First-principles data

Task: estimate the DFT-r2SCAN result for a Zn atom (bonded to 4 O; 3.40 Å from the defect) at an O vacancy (charge 0; the missing O was bonded to 2 Ga and 1 Zn; nearest metals Ga at 1.6 Å, Ga at 1.8 Å, Zn at 2.5 Å, Zn at 3.0 Å and Zn at 3.4 Å) in amorphous Ga-Zn oxide (Ga:Zn = 1:5) (remark: such values missed their lab check; a learned potential made the glass).
Answer: quadrupole coupling C_Q of ⁶⁷Zn 25.7 MHz and field-gradient asymmetry η 0.85

Task: estimate the HSE06 on r2SCAN geometries result for a Zn atom (bonded to 4 O; 2.95 Å from the defect) at an O vacancy (charge 0; the missing O was bonded to 2 Ga and 1 Zn; nearest metals Ga at 1.6 Å, Zn at 1.7 Å, Ga at 2.8 Å, Zn at 3.0 Å and Ga at 3.2 Å) in amorphous Ga-Zn oxide (Ga:Zn = 1:1) (remark: such values missed their lab check; a learned potential made the glass).
Answer: quadrupole coupling C_Q of ⁶⁷Zn 14.4 MHz